{"compound": "CsK₂Cr₃Te₆", "space_group": "#12", "system": "spins ferromagnetic", "method": "optPBE-vdW", "net magnetization [μ_B/atom]": 0.8}
{"compound": "SrFeAl₂", "space_group": "#63", "method": "DFT-PBEsol", "remark": "not the ground state", "net magnetization [μ_B/atom]": 0.3}
{"compound": "Ag₂CrO₂", "space_group": "#164", "system": "spins parallel", "method": "DFT-r2SCAN", "net magnetization [μ_B/atom]": 0.5}
{"compound": "BaVCl6", "space_group": "R-3", "system": "spins 120° spiral", "method": "DFT-HSE06", "net magnetization [μ_B/atom]": 0.0}